Calculated properties

shorted FeCAP made of (001)-oriented Pca21 Hf0.5Zr0.5O2 and (111)-oriented, titanium-terminated TiN electrodes, 8 cation planes thick, ordered alloy, rock-salt TiN strained to fit the film, abrupt single-domain model, polarization counted from cubic fluorite, with 1 O added for each outermost cation at its top interface, polarized away from the top interface
functional: TASK on r2SCAN+rVV10 geometries
remark: the same calculation in HSE06 missed its lab check; the film became distorted at an interface
n-type SBH (polarization into the interface): 0.52 eV